TiW2 intermetallic in Fmmm / PET-OMAD-S (machine-learned potential) / ΔEf: -0.03 eV atom⁻¹
NbWSe4 (niobium tungsten selenide) in P-6m2, As-for-Se substitution (As_Se) (next to 3 Nb), substitution level 1/16 / PBE+D3(BJ) / unit-cell parameter a: 3.341 Å / unit-cell parameter c: 12.64 Å / average bond length at the dopant site (3 nearest neighbors): 2.591 Å / relative change in volume per atom: -0.601 %